Calculated properties

formula; system; theory; remark; anharmonic wavenumber ν̃_anh (Morse approximation) [cm^-1]
amorphous SiO2 with 4.1 OH per nm²; "band of the O-H stretch of hydrogen-bonded OH bonded to Si (the lower in wavenumber of 2 such; one mode per cell) at the reacting site before the step O-H* + SiMe2(NMe2)2 → O-SiMe(NMe2)2* + CH4, 1.5 nm² cell"; r2SCAN+rVV10; "such values missed their lab check in r2SCAN+rVV10; one small patch, and a learned potential made the glass; rough for a hydrogen-bonded group"; 3197
β-Si3N4(0001) with 6.0 NH2 and 6.0 NH per nm²; band of the N-H stretch of hydrogen-bonded NH bonded to two Si (2 modes per cell) at the reacting site after the step N-H* + SiMe2(NMe2)2 → N-SiMe2(NMe2)* + HNMe2, 1.5 nm² cell; r2SCAN+rVV10; "such values missed their lab check in r2SCAN+rVV10; the product may have lower forms; rough for a hydrogen-bonded group"; 3141